Calculated properties

compound; case; theory; remark; site-projected s spin magnetisation (PAW sphere) [electrons]; on-site p spin magnetisation within the PAW radius [electrons]; d-projected spin population within the atomic PAW sphere [electrons]
InGaZnO4 in the amorphous phase; "Zn atom (neighbours O at 1.91, 1.97, 1.98 and 2.02 Å; nearest metal Zn at 2.98 Å; 3.57 Å from the defect) at an O vacancy holding one H (charge 0; as H on metal; the missing O was bonded to 2 Ga and 2 Zn; nearest metals Zn at 1.7 Å, Zn at 2.0 Å, Ga at 2.2 Å, Ga at 2.4 Å and Zn at 3.4 Å)"; HSE06 on r²SCAN geometries; "a learned potential made the glass; this form is never the stable one in HSE06"; 0.003; 0.004; 0.002